compound & symmetry & theory & result \\
\hline
CaSrAsI & R3m, no. 160 & r2SCAN+rVV10 & As 4s orbital occupancy per atom 1.8; As 4s-band center vs. VBM (occupied states) -8.82 eV; As 4p orbital occupancy per atom 5.0; As 4p-band center vs. VBM (occupied states) -0.68 eV; I 5p orbital occupancy per atom 5.7; I 5p-band center vs. VBM (occupied states) -3.72 eV \\
CuAg4Ga2 & Cmmm & DFT-r2SCAN & Cu 3d orbital occupancy per atom 9.7; Cu 3d-band center vs. EF (occupied states) -3.19 eV; Ag 4d orbital occupancy per atom 9.8; Ag 4d-band center vs. EF (occupied states) -5.09 eV; Ga 4s orbital occupancy per atom 1.4; Ga 4s-band center vs. EF (occupied states) -6.72 eV \\
Ti4C3 & C2/m, no. 12 & DFT-r2SCAN & Ti 3d orbital occupancy per atom 2.8; Ti 3d-band center vs. EF (occupied states) -2.57 eV; C 2p orbital occupancy per atom 3.4; C 2p-band center vs. EF (occupied states) -3.41 eV \\
U2RbO5F & P4/mmm, no. 123 & r2SCAN+U & Rb 4p orbital occupancy per atom 5.9; Rb 4p-band center vs. VBM (occupied states) -9.28 eV; U 6d orbital occupancy per atom 1.5; U 6d-band center vs. VBM (occupied states) -3.63 eV; U 5f orbital occupancy per atom 2.5; U 5f-band center vs. VBM (occupied states) -1.42 eV \\
Zr3B4 & Immm & DFT-r2SCAN & Zr 4d orbital occupancy per atom 2.9; Zr 4d-band center vs. EF (occupied states) -2.29 eV; B 2p orbital occupancy per atom 2.5; B 2p-band center vs. EF (occupied states) -3.59 eV \\
Bi2SnPd7P2 & I4/mmm, no. 139 & DFT-r2SCAN & Pd 4d orbital occupancy per atom 9.2; Pd 4d-band center vs. EF (occupied states) -3.55 eV; Sn 5s orbital occupancy per atom 1.4; Sn 5s-band center vs. EF (occupied states) -7.89 eV; Sn 5p orbital occupancy per atom 2.6; Sn 5p-band center vs. EF (occupied states) -4.31 eV \\
Sn4Pt2SrBa & Amm2, no. 38 & DFT-r2SCAN & Sn 5p orbital occupancy per atom 3.0; Sn 5p-band center vs. EF (occupied states) -2.97 eV \\
CoCaNa2O4 & I-4, no. 82 & r2SCAN+U & Co 3d orbital occupancy per atom 6.8; Co 3d-band center vs. VBM (occupied states) -4.48 eV; O 2p orbital occupancy per atom 5.1; O 2p-band center vs. VBM (occupied states) -1.89 eV \\
Pt4PdCo4 & I4/mmm, no. 139 & DFT-r2SCAN & Co 3d orbital occupancy per atom 7.6; Co 3d-band center vs. EF (occupied states) -2.91 eV; Pd 4d orbital occupancy per atom 9.2; Pd 4d-band center vs. EF (occupied states) -3.27 eV; Pt 5d orbital occupancy per atom 9.0; Pt 5d-band center vs. EF (occupied states) -3.63 eV \\
Y5Cu2Au3Al15 & I4mm & DFT-r2SCAN & Y 4d orbital occupancy per atom 2.2; Y 4d-band center vs. EF (occupied states) -2.25 eV; Cu 3d orbital occupancy per atom 9.7; Cu 3d-band center vs. EF (occupied states) -3.94 eV; Au 5d orbital occupancy per atom 9.5; Au 5d-band center vs. EF (occupied states) -6.01 eV \\
Hf2IrPt & Cmcm & DFT-r2SCAN & Hf 5d orbital occupancy per atom 2.9; Hf 5d-band center vs. EF (occupied states) -3.38 eV; Ir 5d orbital occupancy per atom 8.0; Ir 5d-band center vs. EF (occupied states) -3.46 eV; Pt 5d orbital occupancy per atom 8.8; Pt 5d-band center vs. EF (occupied states) -4.36 eV \\
PuTh2S3 & C2/m, no. 12 & DFT-r2SCAN & Th 6d orbital occupancy per atom 2.7; Th 5f orbital occupancy per atom 0.6; Th 5f-band center vs. EF (occupied states) -2.16 eV; Pu 6d orbital occupancy per atom 2.2; Pu 5f orbital occupancy per atom 5.6; Pu 5f-band center vs. EF (occupied states) -0.91 eV \\
Mo4Mn2Al3C3 & C2/c & DFT-r2SCAN & C 2p orbital occupancy per atom 3.2; C 2p-band center vs. EF (occupied states) -5.46 eV \\
Pt2Pd8Sb & C2/m, no. 12 & DFT-r2SCAN & Pd 4d orbital occupancy per atom 9.3; Pd 4d-band center vs. EF (occupied states) -2.66 eV; Pt 5d orbital occupancy per atom 9.0; Pt 5d-band center vs. EF (occupied states) -2.85 eV; Sb 5s orbital occupancy per atom 1.5; Sb 5s-band center vs. EF (occupied states) -10.42 eV \\
VLiTeO6 & P-31c, no. 163 & DFT-r2SCAN & V 3d orbital occupancy per atom 2.8; V 3d-band center vs. VBM (occupied states) -3.24 eV; Te 5s orbital occupancy per atom 0.7; Te 5s-band center vs. VBM (occupied states) -8.85 eV; Te 5p orbital occupancy per atom 1.2; Te 5p-band center vs. VBM (occupied states) -5.09 eV \\
In2Ni4ZrSc & P-6m2, no. 187 & DFT-r2SCAN & Sc 3d orbital occupancy per atom 1.9; Sc 3d-band center vs. EF (occupied states) -1.96 eV; Zr 4d orbital occupancy per atom 3.1; Zr 4d-band center vs. EF (occupied states) -2.30 eV; Ni 3d orbital occupancy per atom 8.9; Ni 3d-band center vs. EF (occupied states) -1.79 eV \\